{"formula": "second transition state for cleavage of the Mo–O bond in the MoO₃ cluster model MoO₂(OH)-OMoO₂OH by HF₂⁻ in water", "case": "6 further explicit waters, etchant at 1 mol/L, a path on which the metal first binds the new group; at this point: Mo-F forms and H transfer", "xc": "ωB97M-V/SMD//B3LYP-D4", "Mo-O WBO (bond to leaving group)": 0.77, "q_IAO(central Mo) [e]": 1.95, "net atomic charge of the leaving O from IAO population analysis [e]": -0.82}